Calculated properties

crystal	symmetry	case	theory	remark	result
NaLaZr2O6	Pmma, No. 51	Pmma order with 33% unlike pairs	LAK	doubtful: it includes the strain energy of another functional's geometry	E_form -3.6 eV atom⁻¹
CuPt-type GaAs0.5Sb0.5	-	-	PET-MAD-S 1.6 (machine-learned potential)	-	Hill-averaged shear modulus G_H 34.35 GPa; polycrystalline Young's modulus (Hill) 85.60 GPa; elastic tensor component C11 105.8 GPa; elastic tensor component C12 32.25 GPa; elastic tensor component C13 27.94 GPa; elastic tensor component C33 118.1 GPa
ordered Zn0.5Hg0.5Br2	-	2D sheet, +3.6% biaxial strain in its plane	PET-MAD-S 1.6 (machine-learned potential)	without LO-TO splitting	maximum zone-center phonon frequency (no LO-TO splitting) 167 1/cm
ordered Si0.5Ge0.5	P3m1, No. 156	+2.25% shear strain between [1-100] and [0001]	LDA	-	computed direct band gap 0.445 eV
Sn3Si4C5Ge2	Cm, No. 8	at 1.5 GPa	PBE	-	computed energy band gap 0.0 eV
CuO (copper(II) oxide)	-	2D sheet, on the lattice of SnO	LDA	-	WF 5.1 eV
GeSb2SeTe3	-	2D sheet, +1% biaxial strain in its plane	PBEsol	doubtful: the gap is so narrow that the bands may be crossed or inverted	computed energy band gap 0.1 eV
CoCuIn3	P3m1	-	revPBE	-	electronic density of states near the Fermi level (within about 0.2 eV) 0.411 states/eV per atom